Calculated properties

Within WC, AlAs$_2$Ga$_2$InP$_2$ in Pm, monoclinic is found to have an energy relative to the composition-weighted average of InGa$_3$As$_2$P$_2$ and InAl$_3$As$_2$P$_2$ in their Pmm2 forms of 0.479 meV/atom.